Task: estimate the DFT-HSE06 result for substitutional N on an O site with added F near the amorphous Al₂O₃/amorphous InGaZnO₄ interface (0.2 angstroms inside the InGaZnO₄ (amorphous) from interface 1) (remark: one site in one model; includes a wider rearrangement of the stack; its depth differs with its charge; not checked against measurements).
Answer: binding energy versus interstitial F 6.3 Å into amorphous InGaZnO₄, positive if bound, p-type limit with EF at the a-InGaZnO₄ VBM 1.59 eV, E_bind (> 0 if bound) relative to interstitial F 6.3 Å into amorphous InGaZnO₄, EF at mid-gap (a-InGaZnO₄) 2.90 eV and fluorine binding energy with respect to interstitial F 6.3 Å into amorphous InGaZnO₄ (positive = bound), Fermi level at the conduction-band minimum of amorphous InGaZnO₄ -0.86 eV